r2SCAN+rVV10 gives a surface Hf atom (bonded to 6 O, and to F of the adsorbate; 1.6 Å below the adsorbate-free surface's top heavy atom; one of 2 alike) beside intact adsorbed HfF4 on hydroxylated m-HfO<sub>2</sub>(-111) with terminal and bridging OH coverages of 2.3 and 2.3 nm⁻² (0.76 nm⁻² coverage) a smallest bonded Hf–O distance of 2.01 angstrom, a max. Hf-O bond distance of 2.28 angstrom and a Hf(surface)-F(adsorbate) bond distance of 2.13 angstrom.